Calculated properties

Ta7Nb2Bi [C2/m] was studied in the learned potential PET-MAD (at r²SCAN+rVV10's structures), where its energy of formation ΔEf from a machine-learned interatomic potential equals 0.025 eV atom⁻¹, its energy above the mixture or the other candidate (machine-learning potential) equals 26 meV atom⁻¹ and its residual pressure from a machine-learned potential at the DFT-optimized cell equals 2.1 GPa.